Computed values

Calculations on Mg substituting for Cu at the Σ5 (310)[001] symmetric tilt grain boundary in θ-CuAl2 (substituting for Cu on the boundary plane, one solute atom per 0.91 nm²) with r2SCAN (remark: not checked against measurements) yield a segregation energy relative to a substitutional site in bulk CuAl₂ (negative = favorable segregation) of -0.26 eV.